First-principles data

Formula	Symmetry	System	Functional	Result	observed
(11-20) rhombohedral Ga2S3 surface	R-3c	d_slab = 6.2 Å	GGA-PBE	γ_surf 0.22 J m-2	-
(11-20) rhombohedral LiNbO3 surface	R3c	d_slab = 5.2 Å	r²SCAN	ionisation energy 7.08 eV	-
(11-20) wurtzite BeO surface	-	d_slab = 8.1 Å	PW91	electron affinity χ 1.41 eV	BeO (P63mc): electron affinity = 1.5 eV
ordered Sn0.5Ge0.5TeSe	-	two-dimensional crystal	GGA-PBE	nearest-neighbor distance averaged over all atoms 2.727 Å; geometric thickness (center to center of the outermost atoms) 3.671 Å; unit-cell parameter a 3.830 Å; unit cell dimension b 6.789 Å; avg. distance from Se to its 3 NNs 2.687 Å; avg. distance from Te to its 3 NNs 2.896 Å	-
cubic Ge7C	P-43m	-	MACE-MPA-0 (machine-learned potential)	bulk elastic modulus 78 GPa	-
Zn6WTeN8	Pm	C substituting for N (site 3 of 6), 6.25% C	GGA-PBE	total spin magnetic moment of the cell 1 μB; largest local spin magnetic moment μ_spin 0.518 μB	-
yellow TlI	-	two-dimensional crystal, N = 3 layers	GLLB-SC	computed direct band gap 3.760 eV	bulk TlI (Cmcm): band gap = 2.79 eV
tetragonal ZnSn3O4	I4mm	two-dimensional crystal, N = 2 layers	r2SCAN+D3(BJ)	me* 0.79 m_e	-